DFT results

Y2O3 (bixbyite), (111) surface, no adsorbates, reaction Y(acac)* + Hacac(g) → Y(acac)2* + H* (on O) at a top Y atom (originally bonded to 5 O), A = 1.94 nm² per surface cell; ωB97M-V//r2SCAN+rVV10 (remark: not checked against measurements; a state may be metastable); reaction energy of ligand uptake -2.13 eV
MgO (100) surface, no adsorbates, reaction MgCl2* + NH3(g) → MgCl2(NH3)* at a top Mg atom (originally bonded to 5 O), A = 1.41 nm² per surface cell; r2SCAN+rVV10 (remark: not checked against measurements; a state may be metastable); reaction energy of ligand uptake -0.86 eV
(10-14) NiCl2, reaction Ni* + Cl* + HI(g) → NiI* + HCl(g) at a top Ni atom (originally bonded to 5 Cl), A = 1.44 nm² per surface cell; HSE06-D3(BJ)//r2SCAN+rVV10 (remark: not checked against measurements); reaction energy of ligand uptake -0.27 eV
α-AlF3(01-12) with one extra AlF3 formula unit, reaction Al(C2H5)* + F* + Zn(C2H5)2(g) → Al(C2H5)2* + ZnF(C2H5)(g) at the added Al atom (originally bonded to 5 F), A = 1.92 nm² per surface cell; r2SCAN+rVV10 (remark: not checked against measurements; a state may be metastable); reaction energy of ligand uptake 1.14 eV
F-covered α-cristobalite SiO2(101), 4.9 F per nm², reaction Si* + F* + HI(g) → SiI* + HF(g) at a top Si atom (originally bonded to 3 O and 1 F), A = 1.63 nm² per surface cell; RPBE//r2SCAN+rVV10 (remark: not checked against measurements); reaction energy of ligand uptake 0.76 eV
F-terminated bixbyite In2O3(111) (3.4 F nm⁻²), reaction InBr* + F* + HBr(g) → InBr2* + HF(g) at a top In atom (originally bonded to 3 O and 3 F), A = 1.78 nm² per surface cell; RPBE//r2SCAN+rVV10 (remark: not checked against measurements; a state may be metastable); reaction energy of ligand uptake -0.19 eV
fluorinated β-Ga2O3(010), θ(F) = 11.6 nm⁻², reaction Ga* + F* + HCl(g) → GaCl* + HF(g) at a top Ga atom (originally bonded to 3 F and 2 O), A = 1.37 nm² per surface cell; ωB97M-V//r2SCAN+rVV10 (remark: not checked against measurements; the surface is metastable, as it has a lower form); reaction energy of ligand uptake -0.39 eV
(10-14) CoCl2, reaction Co* + Cl* + CH3OH(g) → Co(OCH3)* + HCl(g) at a top Co atom (originally bonded to 5 Cl), A = 1.49 nm² per surface cell; RPBE//r2SCAN+rVV10 (remark: not checked against measurements); reaction energy of ligand uptake 0.66 eV
fluorinated alpha-Al2O3(0001), 10.2 F/nm², reaction Al(NMe2)* + F* + HNMe2(g) → Al(NMe2)2* + HF(g) at a top Al atom (originally bonded to 3 F and 3 O), 1.37 nm² supercell with the surface rebuilt; ωB97M-V//r2SCAN+rVV10 (remark: not checked against measurements; the starting site has a lower form; the surface has many rebuilt forms, and lower ones may exist); reaction energy of ligand uptake 0.44 eV
HfF4(100), reaction Hf* + F* + SiCl4(g) → HfCl* + SiFCl3(g) at a top Hf atom (originally bonded to 6 F), 1.52 nm² cell; r2SCAN+rVV10 (remark: not checked against measurements); reaction energy of ligand uptake -0.30 eV
(10-10) LaCl3, reaction La(CH3)2* + Cl* + CH4(g) → La(CH3)3* + HCl(g) at a top La atom (originally bonded to 8 Cl), A = 1.96 nm² per surface cell; r2SCAN+rVV10 (remark: not checked against measurements); reaction energy of ligand uptake 3.47 eV
amorphous HfO2 with 6.7 F per nm², reaction HfI2* + F* + HI(g) → HfI3* + HF(g) at a top Hf atom (originally bonded to 5 F and 1 O), 1.19 nm² cell; r2SCAN+rVV10 (remark: not checked against measurements; a state may be metastable; one patch of a glass that a learned potential made; the surface is metastable, as it has a lower form); reaction energy of ligand uptake 0.50 eV
GaF3(01-12) at its sixfold site, reaction GaCl2* + F* + HCl(g) → GaCl3* + HF(g) at a top Ga atom (originally bonded to 6 F), 2.01 nm² cell; r2SCAN+rVV10 (remark: not checked against measurements; a state may be metastable); reaction energy of ligand uptake 0.62 eV
(10-14) MgCl2, reaction Mg(CO)* + CO(g) → Mg(CO)2* at a top Mg atom (originally bonded to 5 Cl), A = 1.56 nm² per surface cell; ωB97M-V//r2SCAN+rVV10 (remark: not checked against measurements; a state may be metastable); reaction energy of ligand uptake 0.47 eV
ZnF2(110), reaction Zn* + pyridine(g) → Zn(py)* (py = pyridine) at a top Zn atom (originally bonded to 5 F), 1.65 nm² cell; r2SCAN+rVV10 (remark: not checked against measurements); reaction energy of ligand uptake -1.75 eV
surface-fluorinated wurtzite ZnO(10-10), θ(F) = 11.9 nm⁻², reaction Zn(CH3)* + F* + Al(CH3)3(g) → Zn(CH3)2* + AlF(CH3)2(g) at a top Zn atom (originally bonded to 4 F and 1 O), A = 1.34 nm² per surface cell; ωB97M-V//r2SCAN+rVV10 (remark: not checked against measurements; a state may be metastable; the surface is metastable, as it has a lower form); reaction energy of ligand uptake -0.24 eV